DFT results

r²SCAN gives Hf₅ScZn₆ (Immm) a plasma energy ħω_p of 2.76 eV, a vF,rms of 3.12 ×10⁵ m/s, a product of resistivity and mean free path of 21.9 ×10⁻¹⁶ Ω m², a lowest plasma frequency ωp of 2.46 eV, a Drude plasma energy (maximum over directions) of 3.00 eV and a ρ × λ (best axis) of 19.4 ×10⁻¹⁶ Ω m².
r²SCAN gives Bi₂O₆Te (P2₁/c) an electric field gradient Vzz at Bi of -40.4 ×10²¹ V/m², a ηQ(Bi) of 0.33, a magnitude of e²qQ/h at the Bi site of 412 MHz, a highest ν_NQR(Bi) of 68.1 MHz, an electric field gradient Vzz at Te of 5.37 ×10²¹ V/m² and a ηQ(Te) of 0.46.
r2SCAN+rVV10 predicts that Cs₂PaSe₄Y (P2/m) has a net magnetization of 0.0 μB per atom.
r²SCAN predicts that the Mössbauer signal from 119Sn nuclei in Ba₃Pt₃Sn (Cmcm) has a Sn Mössbauer shift δ (w.r.t. CaSnO₃ or SnO₂) of 1.81 mm/s, a tin quadrupole splitting Δ of 0.44 mm/s, an electric field gradient Vzz at Sn of -4.91 ×10²¹ V/m² and a ηQ(Sn) of 0.67.